{"formula": "In₂Se₃S₂", "sg": "Cm", "xc": "r²SCAN+D3(BJ)", "hole mass (harmonic mean over directions) [m_e]": 0.400}